bare monoclinic HfO2(-111), surface Hf atom (bonded to 6 O, and to Cl of the adsorbate; 0.9 Å below the adsorbate-free surface's top heavy atom; one of 2 alike) beside intact adsorbed SiCl4, coverage 0.76 per nm²
functional: PBEsol ΔSCF on r2SCAN+rVV10 geometries
remark: its lab check passed, but had no case like this; at best metastable, as a reacted form is lower; less sure for a transition metal in a compound
Hf 4f7/2 binding energy shift relative to the substrate peak: 0.12 eV